First-principles data

Calculations on a sheet of indium monoselenide (two layers, parallel, Se over a hollow) with HSEsol yield a valence band maximum below the vacuum level of 6.1 eV.